Simulation summary

1. Al3Sc in Pm-3m, freestanding (111) thin film (t = 3.07 nm), thickness: 13 atomic layers, adsorbate: O (ordered, top side only), coverage: 3.5 atoms/nm²: r2SCAN meta-GGA (remark: this method missed its lab check on elements' work functions) electron work function W, mean of the top and bottom sides 4.30 eV
2. alpha-Al2O3 in R-3c, Ge-Y pair (Ge_{Al}–Y_{Al}), charge 0, spin 1/2, about C3 symmetry, nucleus: Ge with 6 O at 1.98 to 2.12 Å, part of the defect and with the most spin: r2SCAN on HSE06 geometries (remark: this charge is never the stable one) ⁷³Ge quadrupolar coupling constant -7.87 MHz, integrated spin magnetization in the atom's Voronoi volume 0.389 electrons
3. 2H-MoSe2 (P63/mmc) with I on 6.25% of the Se sites (2.0×10²¹ cm⁻³), bulk layered crystal, periodic array of neutral dopants, at the undoped r2SCAN+rVV10 lattice: r2SCAN+rVV10 (remark: not checked against measurements; rough, as the carriers share unlike valleys) average relative change in lattice parameter for an unconstrained cell 0.582 %, lattice strain Δc/c₀ at zero stress 1.047 %, strain normal to the c axis if the cell were allowed to relax 0.350 %, solute lattice expansion coefficient (linear strain per solute number density) 2.88 Å3, calculated strain-induced band-gap shift (dopant lattice strain only) 0.046 eV
4. amorphous In-Zn oxide (In:Zn = 1:1), In atom (neighbours O at 2.12, 2.13, 2.18, 2.25, 2.35 and 2.46 Å; nearest metal Zn at 3.00 Å; 5.98 Å from the defect) at an O vacancy holding one H (charge 0; as H on metal; the missing O was bonded to 2 In and 1 Zn; nearest metals Zn at 1.9 Å, In at 2.1 Å, In at 2.9 Å, In at 3.2 Å and In at 3.4 Å): LAK on r2SCAN geometries (remark: not checked against measurements; a learned potential made the glass; it may ionize in a larger cell; the isotropic part lacks core polarization; this form is never the stable one in HSE06) ¹¹⁵In Fermi contact hyperfine coupling 65.0 MHz, principal ¹¹⁵In hyperfine coupling constant of least magnitude 65.0 MHz, principal value of A(¹¹⁵In) with the second-largest magnitude 65.0 MHz, principal value of A(¹¹⁵In) with the largest magnitude 66.0 MHz
5. Pt at an Ta site in a-Ta39Al14N47, sample mean, one value per site: PBEsol on r2SCAN geometries (remark: not checked against measurements; a learned potential made the glass; some hops don't start from their lowest state; some hops differ from the host atom's; sites were chosen for an easy hop of the host's atom) Eb(solute–V_Ta), neighbouring pair, positive for attraction -0.43 eV, Q − Q_self for the vacancy hop, with Ta as the self-diffusing atom (barrier difference less binding) 0.05 eV
6. P42/nmc Hf0.5Zr0.5O2 with Se replacing 6.25% of the anions, unstressed, disorder represented by a single Hf16Zr16O60Se4 quasirandom cell: r2SCAN+rVV10 (remark: not checked against measurements; the tetragonal cell is distorted, and is tetragonal only on average) isotropic aggregate bulk modulus, (KV + KR)/2 168 GPa, shear modulus (Voigt–Reuss–Hill average) 40 GPa
7. HfZrO4 in Pc, C on O's site next to Sc on Hf's site, polar orthorhombic phase, Hf and Zr in alternate (001) planes, charge 0, spin 1/2, on the O site with 2 Hf and 1 Zr at a mean 2.11 Å, about C1 symmetry, nucleus: O with 2 Hf at 2.10 to 2.22 Å and 2 Zr at 2.12 to 2.34 Å, 4.64 Å from the atom with the most spin: r2SCAN on HSE06 geometries (remark: this charge is never the stable one) ¹⁷O quadrupole coupling constant -1.34 MHz, integrated spin magnetization in the atom's Voronoi volume 0.010 electrons
8. hydrolysis of the Si–Ge bond in the SiGe cluster model SiF3-Ge(SiH3)3 by H2O in aqueous solution, 3 additional explicit water molecules, pure water, associative mechanism: ωB97M-V/SMD//B3LYP-D4 (remark: this method missed its lab check) ΔE_elec of the product complex vs. separated reactants -113.8 kJ mol⁻¹